{"compound": "Hf3Ge", "space_group": "P1", "system": "neutral Ge vacancy, 32-atom cell", "method": "r2SCAN", "mean outward shift of the defect site's first shell of neighbours [Å]": -0.016, "largest shift of a host atom [Å]": 0.122}
{"compound": "FeSi-type AlPt", "system": "Ge replacing Al, 1/16 substitution", "method": "rVV10", "density of states within about 0.4 eV of the Fermi level [states/eV per atom]": 0.134}
{"compound": "La7In", "space_group": "Fm-3m", "system": "Pb substituting for In, 1 in 4", "method": "PET-MAD-S 1.6 (machine-learned potential)", "substitution energy [eV]": -0.32}
{"compound": "Ge₃Si", "space_group": "Pmc2₁", "system": "Ga replacing Ge (site 3 of 3), 1/24 substitution", "method": "MS2", "remark": "doubtful: it includes the strain energy of another functional's geometry", "substitution energy [eV]": 0.43}
{"compound": "SnAg₂La₅", "space_group": "I4/mcm", "method": "r2SCAN", "density of states within about 0.4 eV of the Fermi level [states/eV per atom]": 1.193}
{"compound": "SnGe₃O₈", "space_group": "P2/m", "method": "r2SCAN", "lattice constant a [Å]": 4.483, "lattice constant b [Å]": 2.959, "lattice constant c [Å]": 9.023}
{"compound": "NbInO₄", "space_group": "P2/c", "system": "(010) facet, film thickness 17.4 Å", "method": "HSE03", "ionization energy [eV]": 7.81}
{"compound": "Ni₃CdCs₄F₁₂", "space_group": "R-3m", "system": "Fe replacing Ni (site 1 of 2), 1/6 substitution", "method": "r2SCAN+rVV10", "net spin moment of the cell [μB]": 14, "largest spin moment on one atom [μB]": 3.607}
{"compound": "CuPt-ordered In₂PAs", "system": "Zn replacing In (next to 3 As and 1 P), 1/14 substitution", "method": "MACE-MPA-0 (machine-learned potential)", "substitution energy [eV]": -0.07}
{"compound": "TiCsTeSe", "space_group": "Cc", "method": "LDA", "largest spin moment on one atom [μB]": 0.709}
{"compound": "Pt₂Co₄TaTi", "space_group": "Pmm2", "system": "neutral antisite Pt on the Ta sublattice, 32-atom supercell, referenced to the pure elements", "method": "PET-OMat-S (machine-learned potential)", "formation energy [eV]": 1.93}
{"compound": "SbSe₂", "space_group": "P-3m1", "system": "sheet, number of layers: 3", "method": "r2SCAN+rVV10", "density of states within about 0.2 eV of the Fermi level [states/eV per atom]": 0.549}